First-principles data

Formula & Space group & Theory & Heat of formation [eV/atom] \\
\hline
Sn2Cd2ZnTe5 & R3m & PBEsol & -0.18 \\